When geversite (platinum diantimonide) is calculated with r²SCAN, the plasmonic quality −ε1/ε2 at 633 nm is 0.00, the reflectance at 633 nm is 56 % and the transmittance of daylight through a film 10 nm thick is 11 %.